First-principles data

- clean W(110) surface, surface W atom (bonded to 10 W, and to C of the adsorbate; 0.1 Å above the adsorbate-free surface's top heavy atom) beside intact adsorbed 1,3-dimethylimidazol-2-ylidene, at a coverage of 0.88/nm²: r²SCAN ΔSCF on r²SCAN+rVV10 geometries (remark: its lab check passed, but had no case like this) core-level W 4f7/2 binding energy (from the Fermi level, calibrated to one measured line) 31.18 eV, core-level W 4f7/2 binding-energy shift (relative to the substrate's own line) -0.21 eV, initial-state part of the W 4f7/2 shift (relative to the substrate's own line) -0.13 eV, final-state (screening) part of the W 4f7/2 shift (relative to the substrate's own line) -0.08 eV